B3LYP-D4/C-PCM with no outer waters run on [Co(O2)(H2O)5]⁺ dissolved in water, octahedral, quintet, ligand bound by 1 O; ligand, in any protonation state: peroxide (remark: a ligand is largely a radical, so the oxidation state is only formal) finished: oxygen–hydrogen bond length for the most positive hydrogen = 0.971 Å, ZPE = 335.4 kJ mol⁻¹, coordination number of Co = 6
B3LYP-D4/C-PCM with no outer waters run on aqueous [SiO(H2SiO4)(OH)2]²⁻, tetrahedral, singlet, ligand bound by 1 O, protonated at O ×2; ligand, in any protonation state: silicate finished: oxygen–hydrogen bond length for the most positive hydrogen = 0.968 Å, ZPE = 180.5 kJ mol⁻¹, coordination number of Si = 4
B3LYP-D4/C-PCM with no outer waters run on aqueous C7H6NO4⁺, singlet, protonated at carboxyl O ×2 and ring N; ligand, in any protonation state: dipicolinate finished: oxygen–hydrogen bond length for the most positive hydrogen = 0.978 Å, ZPE = 344.1 kJ mol⁻¹
B3LYP-D4/C-PCM with no outer waters run on [ScF3(H2O)3](aq), octahedral, singlet finished: oxygen–hydrogen bond length for the most positive hydrogen = 0.971 Å, ZPE = 201.5 kJ mol⁻¹, coordination number of Sc = 6
B3LYP-D4/C-PCM with no outer waters run on [Sn(H2O)6]⁴⁺ in aqueous solution, octahedral, singlet finished: oxygen–hydrogen bond length for the most positive hydrogen = 0.980 Å, ZPE = 399.6 kJ mol⁻¹, coordination number of Sn = 6
B3LYP-D4/C-PCM with no outer waters run on [Au(HSO4)(OH)(H2O)2]⁺ dissolved in water, square planar, singlet, ligand bound by 1 sulfuryl O, protonated at sulfuryl O; ligand, in any protonation state: sulfate finished: oxygen–hydrogen bond length for the most positive hydrogen = 0.980 Å, ZPE = 248.7 kJ mol⁻¹, coordination number of Au = 4
B3LYP-D4/C-PCM with no outer waters run on aqueous [Co(CH3O3S)(H2O)5]⁺, octahedral, quartet, ligand bound by 1 sulfuryl O; ligand, in any protonation state: methanesulfonate finished: oxygen–hydrogen bond length for the most positive hydrogen = 0.971 Å, ZPE = 460.6 kJ mol⁻¹, coordination number of Co = 6
B3LYP-D4/C-PCM with no outer waters run on [VF4(H2O)2]2- in aqueous media, distorted octahedral, quartet finished: oxygen–hydrogen bond length for the most positive hydrogen = 0.970 Å, ZPE = 142.7 kJ mol⁻¹, coordination number of V = 6
B3LYP-D4/C-PCM with no outer waters run on aqueous [Al(C4H3O6)(H2O)3], octahedral, singlet, ligand bound by 1 alcohol O and 2 carboxyl O, protonated at alcohol O; ligand, in any protonation state: L-tartrate finished: oxygen–hydrogen bond length for the most positive hydrogen = 0.972 Å, ZPE = 413.4 kJ mol⁻¹, coordination number of Al = 6
B3LYP-D4/C-PCM with no outer waters run on Sb(HO2)2(OH)4⁻ (aq), octahedral, singlet, ligand bound by 2 O, protonated at O ×2; ligand, in any protonation state: peroxide finished: oxygen–hydrogen bond length for the most positive hydrogen = 0.975 Å, ZPE = 228.0 kJ mol⁻¹, coordination number of Sb = 6
B3LYP-D4/C-PCM with no outer waters run on [Fe(NH3)2(OH)(H2O)2]⁺ dissolved in water, trigonal bipyramidal, quintet finished: oxygen–hydrogen bond length for the most positive hydrogen = 0.971 Å, ZPE = 355.5 kJ mol⁻¹, coordination number of Fe = 5
B3LYP-D4/C-PCM with no outer waters run on [Ge(C3H4O3)(OH)2(H2O)](aq), trigonal bipyramidal, singlet, ligand bound by 1 alcohol O and 1 carboxyl O; ligand, in any protonation state: L-lactate finished: oxygen–hydrogen bond length for the most positive hydrogen = 0.974 Å, ZPE = 331.5 kJ mol⁻¹, coordination number of Ge = 5